near-interface V_C-H defect at SiO2 on the polar faces of 4H-SiC, d = 3.8 Å into 4H-SiC, interface 1: SiO2/Si-face 4H-SiC(0001)
functional: TASK
remark: one site in one model; the same calculation in HSE06 missed its lab check
Fermi level above the 4H-SiC VBM at which charge states +3 and +1 have equal formation energy: 0.30 eV
Fermi level above the 4H-SiC VBM at which charge states +1 and 0 have equal formation energy: 1.70 eV

near-interface carbon interstitial in Al2O3/4H-SiC(0001), depth 0.5 Å in the amorphous Al2O3 from interface 2 with the C-face (000-1) 4H-SiC, bonds to 1 C and 3 Si when charged +2, to 2 Al, 1 C and 1 Si when charged -4
functional: HSE06
remark: one site in one model; includes a wider rearrangement of the stack; its depth differs with its charge; this method missed its lab check
Fermi level above the 4H-SiC VBM at which charge states +2 and 0 have equal formation energy: 0.89 eV
+2/0 defect level measured down from the conduction-band bottom of 4H-SiC: 2.24 eV
thermodynamic charge-state transition energy (+2/0) measured from the valence band top of amorphous Al2O3: 3.30 eV
separation between the amorphous Al2O3 conduction-band edge and the +2/0 trap level, E_C − E_t: 2.14 eV